Simulation summary

- Sm-doped, O-deficient tetragonal HfO₂ (P42/nmc) with Sm on 12.5% of cation sites and compensating vacancies on 3.12% of O sites, fully relaxed, single Hf₂₈Sm₄O₆₂ SQS: r2SCAN+rVV10 (remark: not checked against measurements; the tetragonal cell is distorted, and is tetragonal only on average; nearer to cubic than to tetragonal) B_H 216 GPa, G_VRH 75 GPa
- In-doped, O-deficient tetragonal ZrO₂ (P42/nmc) with In on 12.5% of cation sites and compensating vacancies on 3.12% of O sites, fully relaxed, single Zr₂₈In₄O₆₂ SQS: r2SCAN+rVV10 (remark: not checked against measurements) B_H 192 GPa, G_VRH 69 GPa
- Y/H co-substituted polar orthorhombic Hf₀.₅Zr₀.₅O₂, Y at 3.12% of the cation sublattice and H at 1.56% of the anion sublattice, fully relaxed, single Zr₁₆Hf₁₅YO₆₃H SQS: r2SCAN+rVV10 (remark: not checked against measurements) B_H 218 GPa, G_VRH 112 GPa
- polar orthorhombic (Pca21) HfO2 with Mg on 6.25% of the cation sites and Ta on 12.5% of the cation sites, stress-free, one quasi-random Hf26Ta4Mg2O64 cell: DFT (LDA) (remark: not checked against measurements) B_H 223 GPa, G_VRH 114 GPa
- La–Gd co-doped polar o-phase HfO₂ (Pca2_1) with La on 6.25% and Gd on 6.25% of cation sites, compensated by vacancies on 3.12% of O sites, fully relaxed, single Hf₂₈La₂Gd₂O₆₂ SQS: DFT-PBEsol (remark: not checked against measurements) B_H 207 GPa, G_VRH 84 GPa
- yttrium-substituted ZrO₂ in the polar oIII phase (Pca2_1, 12.5 cat.% dopant aggregated on neighboring cation sites, compensated by V_O on 3.12% of the O sublattice), Zr₂₈Y₄O₆₂ cell at its equilibrium lattice parameters: DFT (LDA) (remark: not checked against measurements; the polar phase is strongly distorted) B_H 222 GPa, G_VRH 90 GPa
- polar orthorhombic (Pca21) Hf0.5Zr0.5O2 with Ga on 6.25% of the cation sites and F on 3.12% of the anion sites, stress-free, one quasi-random Hf15Zr15Ga2O62F2 cell: DFT-PBEsol (remark: not checked against measurements) B_H 197 GPa, G_VRH 97 GPa
- Sc+Ta co-substituted ZrO₂ with the tetragonal P42/nmc structure (cation-site fractions: 6.25% Sc, 6.25% Ta), fully relaxed, single Zr₂₈Sc₂Ta₂O₆₄ SQS: r2SCAN+rVV10 (remark: not checked against measurements) B_H 192 GPa, G_VRH 67 GPa
- polar orthorhombic (Pca21) Hf₀.₅Zr₀.₅O₂ with In on 6.25% of the cation sites and Ta on 6.25% of the cation sites, fully relaxed, single Hf₁₄Zr₁₄In₂Ta₂O₆₄ SQS: r2SCAN+rVV10 (remark: not checked against measurements) B_H 213 GPa, G_VRH 112 GPa
- monoclinic (P21/c) HfO2 with Ba on 3.12% of the cation sites and Nb on 6.25% of the cation sites, stress-free, one quasi-random Hf29Nb2BaO64 cell: r2SCAN+rVV10 (remark: not checked against measurements) B_H 176 GPa, G_VRH 98 GPa
- polar orthorhombic ZrO₂ (space group 29) with a cation-site Ti fraction of 25%, fully relaxed, single Zr₂₄Ti₈O₆₄ SQS: DFT-PBEsol (remark: not checked against measurements; uncertain, as one strain is very soft) B_H 134 GPa, G_VRH 83 GPa
- O-deficient orthorhombic Pca2_1 ZrO₂ with uncompensated vacancies on 1.56% of the O sites, Zr₃₂O₆₃ cell at its equilibrium lattice parameters: r2SCAN+rVV10 (remark: not checked against measurements) B_H 207 GPa, G_VRH 108 GPa
- Te-doped monoclinic HfO₂ (P21/c) with 6.25% of cation sites substituted, fully relaxed, single Hf₃₀Te₂O₆₄ SQS: r2SCAN+rVV10 (remark: not checked against measurements) B_H 202 GPa, G_VRH 99 GPa
- polar orthorhombic (Pca21) HfO2 with B on 6.25% of the cation sites and compensating vacancies on 1.56% of the O sites, stress-free, one quasi-random Hf30B2O63 cell: DFT (LDA) (remark: not checked against measurements) B_H 219 GPa, G_VRH 103 GPa
- Dy-substituted m-phase Hf₀.₅Zr₀.₅O₂ (P21/c) with a Dy cation fraction of 18.8% and a compensating O-vacancy fraction of 4.69%, fully relaxed, single Hf₁₃Zr₁₃Dy₆O₆₁ SQS: r2SCAN+rVV10 (remark: not checked against measurements) B_H 180 GPa, G_VRH 85 GPa
- Hf₀.₅Zr₀.₅O₂ with the monoclinic P21/c structure and dual cation substitution by Gd (6.25%) and Ta (6.25%), fully relaxed, single Hf₁₄Zr₁₄Gd₂Ta₂O₆₄ SQS: r2SCAN+rVV10 (remark: not checked against measurements) B_H 169 GPa, G_VRH 94 GPa
- Sc/F co-substituted polar orthorhombic ZrO₂, Sc at 3.12% of the cation sublattice and F at 1.56% of the anion sublattice, fully relaxed, single Zr₃₁ScO₆₃F SQS: DFT-PBEsol (remark: not checked against measurements) B_H 206 GPa, G_VRH 103 GPa
- ZrO₂ in the monoclinic P21/c structure, Sn content 3.12% of cation sites, uncompensated oxygen-vacancy content 3.12% of oxygen sites, fully relaxed, single Zr₃₁SnO₆₂ SQS: r2SCAN+rVV10 (remark: not checked against measurements) B_H 185 GPa, G_VRH 87 GPa
- Dy-substituted m-phase Hf₀.₅Zr₀.₅O₂ (P21/c) with a Dy cation fraction of 12.5% and a compensating O-vacancy fraction of 3.12%, fully relaxed, single Hf₁₄Zr₁₄Dy₄O₆₂ SQS: r2SCAN+rVV10 (remark: not checked against measurements) B_H 184 GPa, G_VRH 89 GPa
- Y–Ti co-doped polar o-phase Hf₀.₅Zr₀.₅O₂ (Pca2_1) with Y on 12.5% and Ti on 6.25% of cation sites, compensated by vacancies on 3.12% of O sites, fully relaxed, single Hf₁₃Zr₁₃Y₄Ti₂O₆₂ SQS: DFT-HSE06 (remark: not checked against measurements; the polar phase is strongly distorted) B_H 207 GPa, G_VRH 92 GPa
- monoclinic P21/c HfO₂ with Ce replacing 6.25% of the cations, the Ce filling neighbouring cation planes one after another, normal to the polar phase's c axis, Hf₃₀Ce₂O₆₄ cell at its equilibrium lattice parameters: r2SCAN+rVV10 (remark: not checked against measurements) B_H 177 GPa, G_VRH 98 GPa
- monoclinic (P21/c) Hf0.5Zr0.5O2, stress-free, one quasi-random Hf16Zr16O64 cell: r2SCAN+rVV10 (remark: not checked against measurements) B_H 180 GPa, G_VRH 99 GPa
- 6.25 cat.% Gd + 6.25 cat.% Ga co-doped tetragonal Hf₀.₅Zr₀.₅O₂ (P42/nmc) with compensating O vacancies on 3.12% of O sites, fully relaxed, single Hf₁₄Zr₁₄Gd₂Ga₂O₆₂ SQS: r2SCAN+rVV10 (remark: not checked against measurements) B_H 212 GPa, G_VRH 69 GPa
- Co-substituted m-phase HfO₂ (P21/c) with a Co cation fraction of 6.25% and a compensating O-vacancy fraction of 3.12%, fully relaxed, single Hf₃₀Co₂O₆₂ SQS: r2SCAN+rVV10 (remark: not checked against measurements) B_H 198 GPa, G_VRH 95 GPa